Ag₂NbBaSb₄ (P4mm), cell parameters taken from BaZrAg₂Sb₄; DFT (LDA); mean distance to the nearest neighbour 2.916 Å; mean distance from the Nb site to its 12 nearest neighbours 3.141 Å
Pb₃GeSi₆ (R3m), cell parameters taken from Sn₃GeSi₆; DFT (PBEsol); mean distance to the nearest neighbour 2.429 Å; mean distance from the Pb site to its 4 nearest neighbours 2.592 Å
Ga₄PAs₂Sb (Pm), -1.5% biaxial strain parallel to (100), zero out-of-plane strain; DFT (PBEsol); mean distance to the nearest neighbour 2.411 Å; shortest distance from P to its first shell of neighbours 2.339 Å; longest distance from P to its first shell of neighbours 2.421 Å
arsenic triselenide (C2/m), uniaxial [001] strain of +2%, laterally clamped; PBE+D3(BJ); mean distance to the nearest neighbour 2.536 Å; shortest distance from As to its first shell of neighbours 2.461 Å; longest distance from As to its first shell of neighbours 2.792 Å
Au₂Y (I4/mmm), cell parameters taken from ScAu₂; DFT (PBEsol); mean distance to the nearest neighbour 2.869 Å; mean distance from the Y site to its 10 nearest neighbours 2.880 Å
HfZrGe₂Si₂ (C2), uniaxial [001] strain of -2.25%, laterally clamped; DFT (PBEsol); mean distance to the nearest neighbour 2.634 Å; shortest distance from Si to its first shell of neighbours 2.625 Å; longest distance from Si to its first shell of neighbours 3.418 Å
Sn₂ScKO₆ (P4/mmm), cell parameters taken from KGdSn₂O₆; DFT (PBEsol); mean distance to the nearest neighbour 2.170 Å; mean distance from the Sc site to its 12 nearest neighbours 2.672 Å
In2AlAs2Sb (Imm2), +0.75% shear strain between [010] and [001]; DFT (PBE); mean distance to the nearest neighbour 2.630 Å; shortest distance from Al to its first shell of neighbours 2.548 Å; longest distance from Al to its first shell of neighbours 2.678 Å
Ru2NiCu (R3m), on the lattice of Co2NiCu; DFT (PBEsol); mean distance to the nearest neighbour 2.409 Å; mean distance from the Ru site to its 12 nearest neighbours 2.488 Å
Zr₄Hf₄C₃N₅ (Cm), shear strain of +5.4% between the [100] and [010] directions; DFT (PBEsol); mean distance to the nearest neighbour 2.221 Å; shortest distance from C to its first shell of neighbours 2.217 Å; longest distance from C to its first shell of neighbours 2.370 Å
ZrHf₂Dy (Pmm2), shear strain of +4.5% between the [010] and [100] directions; DFT (PBEsol); mean distance to the nearest neighbour 3.112 Å; shortest distance from Dy to its first shell of neighbours 3.144 Å; longest distance from Dy to its first shell of neighbours 3.259 Å
ZrYCl₂, sheet, both in-plane lattice constants changed by +2.4%; DFT (PBE); mean distance to the nearest neighbour 2.720 Å; height between the outermost atoms 6.007 Å; shortest distance from Cl to its first shell of neighbours 2.681 Å; longest distance from Cl to its first shell of neighbours 2.759 Å
MoTaTi (Imma), shear strain of +3.6% between the [100] and [001] directions; DFT (PBEsol); mean distance to the nearest neighbour 2.694 Å; shortest distance from Ti to its first shell of neighbours 2.561 Å; longest distance from Ti to its first shell of neighbours 2.660 Å
6H-rubidium magnesium fluoride, +2.4% biaxial strain parallel to (0001), zero out-of-plane strain; DFT (PBEsol); mean distance to the nearest neighbour 2.205 Å; shortest distance from Rb to its first shell of neighbours 2.900 Å; longest distance from Rb to its first shell of neighbours 3.080 Å
PtPdZrHfSi₂ (Pmc2₁), +1.6% biaxial strain parallel to (010), zero out-of-plane strain; DFT (PBEsol); mean distance to the nearest neighbour 2.578 Å; shortest distance from Pd to its first shell of neighbours 2.476 Å; longest distance from Pd to its first shell of neighbours 3.112 Å
ordered Sc₀.₅In₀.₅N (P4/mmm), shear strain of +3.38% between the [100] and [001] directions; DFT (PBEsol); mean distance to the nearest neighbour 2.277 Å; shortest distance from N to its first shell of neighbours 2.277 Å; longest distance from N to its first shell of neighbours 2.304 Å
MoCrO6 (Amm2), +1.5% biaxial strain in the (001) plane, other dimensions held; DFT (r2SCAN); mean distance to the nearest neighbour 1.690 Å; shortest distance from Cr to its first shell of neighbours 1.592 Å; longest distance from Cr to its first shell of neighbours 1.786 Å
NiAl (P-6m2), on the lattice of AgAl; DFT (PBE); mean distance to the nearest neighbour 2.807 Å; mean distance from the Ni site to its 12 nearest neighbours 2.884 Å
ordered Zr₀.₂₅Ti₀.₇₅Si₂ (Amm2), uniaxial [100] strain of +1.5%, laterally clamped; DFT (r2SCAN); mean distance to the nearest neighbour 2.519 Å; shortest distance from Si to its first shell of neighbours 2.368 Å; longest distance from Si to its first shell of neighbours 3.183 Å
NiPtGe (Pm), +1.6% biaxial strain parallel to (010), zero out-of-plane strain; DFT (PBE); mean distance to the nearest neighbour 2.420 Å; shortest distance from Ge to its first shell of neighbours 2.331 Å; longest distance from Ge to its first shell of neighbours 2.963 Å
ordered Al₀.₅In₀.₅N (Cm), +1.5% biaxial strain parallel to (001), zero out-of-plane strain; DFT (r2SCAN); mean distance to the nearest neighbour 1.976 Å; shortest distance from In to its first shell of neighbours 2.118 Å; longest distance from In to its first shell of neighbours 2.204 Å
NbTaC (P3m1), +1.5% biaxial strain parallel to (0001), zero out-of-plane strain; DFT (PBEsol); mean distance to the nearest neighbour 2.196 Å; shortest distance from Ta to its first shell of neighbours 2.193 Å; longest distance from Ta to its first shell of neighbours 2.193 Å
ScBiMn2O6 (R3), +3.6% uniaxial strain along [0001], other dimensions held; DFT (PBEsol); mean distance to the nearest neighbour 2.030 Å; shortest distance from Sc to its first shell of neighbours 2.126 Å; longest distance from Sc to its first shell of neighbours 2.167 Å
W2AlN (P63/mmc), on the lattice of Ti2AlN; DFT (PBEsol); mean distance to the nearest neighbour 2.273 Å; mean distance from the W site to its 3 nearest neighbours 2.120 Å